Simulation summary

IGZO [R3m], bromine on the oxygen site, ordered structural model, O site with 1 Ga and 3 Zn nearest neighbors, q = +1 by PBEsol (partly with r²SCAN force constants) + T-matrix (remark: not checked against measurements; the defect's scattering is probably a little low; a charged defect's resonance can depend on the cell's size; the real, disordered material conducts heat much less well) => lowest phonon scattering resonance frequency (sharp or broad) from phase-shift analysis 2.0 THz
ordered GeSe<sub>0.25</sub>S<sub>0.75</sub> [P-1], tellurium on the sulfur site, ordered alloy, site 2i, nearest neighbors Ge ×3, mean distance 2.43 Å, μ set to pure-element values by rev-vdW-DF2 with HSE06 band edges (remark: not converged with the cell's size; not checked against measurements) => formation energy (E<sub>F</sub> = E<sub>g</sub>/2) 0.78 eV, favoured charge state with the Fermi energy at the middle of the band gap 0.00 e